DFT results

r²SCAN run on V₂Ru₃In [P4/mmm, no. 123] finished: enthalpy of formation = -0.30 eV per atom
r²SCAN run on CaTa₂O₃(PO₄)₂ [C2/c, no. 15] finished: enthalpy of formation = -2.96 eV per atom
r²SCAN run on BaCa₆Mg₂ [C2/m, no. 12] finished: enthalpy of formation = -0.01 eV per atom
r2SCAN+rVV10 run on C₁₅H₁₂BrClN₂O₃ [Cc, no. 9] finished: enthalpy of formation = -0.16 eV per atom
r²SCAN run on La₃ZnGa₂ [P4/mmm, no. 123] finished: enthalpy of formation = -0.52 eV per atom
r²SCAN run on ZrGe₃ [Cmcm, no. 63] finished: enthalpy of formation = -0.37 eV per atom
r2SCAN+rVV10 run on NaOsOCl₄ [C2/m, no. 12] finished: enthalpy of formation = -1.21 eV per atom
r2SCAN+rVV10 run on BaCdSb [C2/m, no. 12] finished: enthalpy of formation = -0.88 eV per atom
r2SCAN+U+rVV10 run on Tl₂CuMnBr₅ [Cmc2₁, no. 36] finished: enthalpy of formation = -0.91 eV per atom
r2SCAN+rVV10 run on titanium ditelluride [P6₃mc, no. 186] finished: enthalpy of formation = -0.82 eV per atom; vs lab value: TiTe2 (P-3m1): formation enthalpy = -50.9 kcal/mol
r²SCAN run on Fe₁₄ZnGa [Cmmm, no. 65] finished: enthalpy of formation = -0.02 eV per atom
r2SCAN+U run on LaU₂O₆ [P2₁, no. 4] finished: enthalpy of formation = -3.73 eV per atom